bare zinc-blende ZnS(110), surface S atom (bonded to 3 O of the adsorbate; 1.1 Å above the adsorbate-free surface's top heavy atom) beside reacted O3 (split into 3 × O (on S and Zn)), θ = 0.82 nm⁻² by r2SCAN+rVV10 (remark: other products may be lower) => shortest bond length S-O (to the adsorbate) 1.51 Å, longest bond length S-O (to the adsorbate) 1.65 Å
the gas-phase protolysis Ta(CH3)3ClI + HI → Ta(CH3)3I2 + HCl by PW6B95-D3(BJ)//ωB97X-D3(BJ) (remark: the same calculation in ωB97M-V missed its lab check on transition metals' reaction enthalpies) => reaction enthalpy at 298 K 19.1 kJ/mol